Calculated properties

crystal & system & theory & remark & result \\
\hline
TiCl4 on Si-terminated C54 TiSi2(111) with 10.3 preadsorbed Cl atoms per nm² & surface cell area 1.36 nm² & r²SCAN+rVV10//rev-vdW-DF2 & the same calculation in rev-vdW-DF2 missed its lab check on clean surfaces; the surface itself rearranges; the layer rearranges into a lower form than its reference; it may split as it lands; may include a further rebuilding of the surface & adsorption energy (negative values indicate binding) -0.46 eV \\
SiCl4 adsorption on Si(100)-2×1 with a single Br on each atom of every dimer & adsorbed without dissociation, 0.85/nm² & ωB97M-V//r²SCAN+rVV10 & not checked against measurements & E_ads (negative for stable adsorption) -0.35 eV \\